Computed values

hybrid DFT (HSE06) gives interstitial F in alpha-quartz SiO2 (P3221) (charge 0, spin 1/2, about C1 symmetry, nucleus: Si with 4 O at 1.61 to 1.62 Å, 6.52 Å from the atom with the most spin) (remark: the isotropic part lacks core polarization) a ²⁹Si HFC Axx (principal value of smallest magnitude) of -1.08 MHz, a ²⁹Si hyperfine parameter A2 (principal values ordered by magnitude) of -1.10 MHz and a ²⁹Si principal hyperfine coupling constant of largest magnitude of -1.74 MHz.
ωB97M-V/C-PCM//B3LYP-D4 gives the aqueous cleavage of the Ga-Sb bond of Ga(OH)2(H2O)-SbH2 (a cluster model of GaSb) by H3PO4 (3 further explicit waters, etchant at 1 mol/L, a path on which the metal first binds the new group) (remark: this method missed its lab check; includes the metal's uptake of water; the metal may hold too few waters) a relative Gibbs energy of the pre-reactive complex (25 °C, separated reactants as zero) of -25.5 kJ mol⁻¹, a G(TS1) − G(separated reactants) for Ga–O formation at 25 °C of 3.7 kJ mol⁻¹, a free energy of intermediate 1 (bond not yet cleaved, new ligand other than water bound to the metal) at 25 °C with respect to the separated reactants of -35.6 kJ mol⁻¹, a ΔG(separated reactants → TS2) at 25 °C with 2 H transfers in TS2 of 64.4 kJ mol⁻¹, a ΔG of the second intermediate vs. separated reactants (bond intact, new ligand other than H2O on the metal, 25 °C) of 32.1 kJ mol⁻¹ and a Gibbs energy ΔG of the Ga–Sb bond-breaking transition state TS3 at 25 °C referenced to infinitely separated reactants of 39.1 kJ mol⁻¹.
PBEsol on HSE06 geometries predicts that an O vacancy with added N (charge +1; 0.1 Å into the amorphous InGaZnO4 from the interface; nearest its centre are N at 0.0 Å, O at 1.5 Å and Al at 1.9 Å) in a stack of all-amorphous Al2O3-on-InGaZnO4 stack (remark: atoms' shifts narrowly missed their lab check; one small model of the interface; includes a wider rearrangement of the stack) has an initial-state O 1s binding energy shift due to the defect, for a single atom 1.5 Å from the defect centre of 3.65 eV, an initial-state Al 2p binding energy shift due to the defect, for a single atom 1.9 Å from the defect centre of 0.63 eV, an initial-state Ga 2p binding energy shift due to the defect, for a single atom 2.0 Å from the defect centre of 0.31 eV, an initial-state In 3d binding energy shift due to the defect, for a single atom 2.3 Å from the defect centre of 0.22 eV, a defect-induced Al 2p XPS binding energy shift in the initial-state approximation for the one atom of the lower-valued of 2 types located 2.6 Å from the center of the defect of 1.01 eV and a defect-induced ΔEB(Al 2p) (initial state, one atom 2.6 Å from the defect center, higher of 2 distinct values there) of 1.25 eV.
ωB97X-D3(BJ) predicts that gaseous tBuBr (name: tert-butyl bromide) has a Hirshfeld partial charge of each CH3 moiety of 0.02 e, a net Hirshfeld charge on the carbon atom carrying no hydrogen atoms of 0.02 e and a q_Hirshfeld(Br) of -0.09 e.
HISS predicts that Sc_Ga–Va_N in GaN (gallium mononitride) (total spin moment of 0 μB in the +3 charge state and 1 μB in the +2 charge state, with a metastable structure in the +2 charge state) (remark: the pair isn't bound at some charges; this method missed its lab check) has an ε(3+/2+) − Ev of 0.91 eV and an Ec − ε(3+/2+) of 3.15 eV.
scalar-relativistic Hartree-Fock predicts that a neutral Cu atom interacting with a second neutral Cu atom in vacuum (most stable electronic state found, E = 0 for the dissociated atoms) (remark: not checked against measurements) has a V(r = 2 Å) of 0.571 eV.
r²SCAN+rVV10 gives Hf(NEt2)4 adsorbed on Si0.5Ge0.5(100)-(2×1), with one H on each dimer atom (associative (non-dissociative) adsorption at 0.41 nm⁻²) (remark: one random arrangement of the alloy) a substrate deformation energy E_def,sub of 0.01 eV, an energy cost of distorting the adsorbate from its free geometry to its adsorbed geometry of 0.05 eV, an interaction term of the adsorption energy, with adsorbate and surface in their deformed geometries of -0.85 eV and a nonlocal correlation contribution to the adsorption energy (dispersion) of -0.67 eV.
hybrid DFT (HSE06) gives a-InGaZnO4 with interstitial O (site hosting a peroxo group at net defect charge 0, with Ga–O (1.84 Å) and In–O (2.18 Å) bonds to one atom and two Zn–O bonds (1.98, 2.02 Å) to the other) (remark: a learned potential made the glass; not checked against measurements, and a related check on crystals missed; one site in one model) an ε(0/2-) − Ev of 1.66 eV.